Computed values

HSE06 ΔSCF on r2SCAN+rVV10 geometries gives a surface Ti atom (bonded to H and 5 O; 1.0 Å below the adsorbate-free surface's top heavy atom) beside the adsorbed product of the step H2 → H* + H* (H2 dissociates at a bond to H) on TiO₂(110) (rutile, clean surface) (surface coverage 0.87 nm⁻²) (remark: the product may have lower forms; less sure, as electrons probably drifted into a level that the hole pulls down; less sure for a transition metal in a compound) a Ti 2p3/2 binding energy shift relative to the substrate peak of -0.45 eV.

PBEsol ΔSCF on r2SCAN+rVV10 geometries predicts that a surface Ti atom (bonded to 8 Si, and to F of the adsorbate; 0.1 Å above the adsorbate-free surface's top heavy atom) beside reacted CF2 (split into CF (on Si and Ti) and F (on Ti)) on bare C54-TiSi2(001) (coverage 0.64 per nm²) (remark: its lab check passed, but had no case like this; the thin slab distorts; the surface is metastable, as it has a lower form; other products may be lower) has a Ti 2p3/2 binding energy shift relative to the substrate peak of 1.13 eV.